Simulation summary

Within r2SCAN, NbTaY2Ge2 [P-4m2, tetragonal] is found to have an unsigned on-site spin magnetic moment (Y, w/ SOC) of 0.22 μ_B and a total spin moment M_spin with spin–orbit coupling (SOC) of 1.30 μB per formula unit.

Within r2SCAN shifted to the HSE06 gap, ThSrF6 [Fm-3m, cubic] is found to have a photon energy hν at the 10 per micron onset of direct absorption of 9.64 eV, a coefficient of direct absorption for 589 nm light of 0.00 per μm and an ideal solar cell efficiency for a 0.5 μm thick absorber with direct absorption only of 0.0 %.

Ga2Ni8Sb [C2/m, monoclinic] was studied in r2SCAN, where its optical absorption per unit volume of a small spherical particle in water between 400 and 700 nm equals 23 μm²/μm³ and its optical absorption per unit volume of a small spherical particle in water between 700 and 1350 nm equals 5.2 μm²/μm³.

USr2Tl2Se6 [C2/m, monoclinic] was studied in r2SCAN+rVV10, where its theoretical minimum direct band gap equals 0.94 eV and its theoretical electronic band gap E_g with SOC included equals 0.79 eV.